DFT results

crystal  space group  system  theory  mean atomic volume [Å³/atom]
rhombohedral In2Ga3Al2Sb7  #160  -  PET-MAD-S 1.6 (machine-learned potential)  30.8
In4AlAs3Sb2  R3m  +0.75% biaxial strain in the (0001) plane  MACE-MPA-0 (machine-learned potential)  31.2